Computed values

La7Ti8O24 (R32, #155) / r2SCAN / heat of formation -3.55 eV/atom
ZnGa4Se5 (Cmcm, #63) / HSE06+D3 / heat of formation -0.63 eV/atom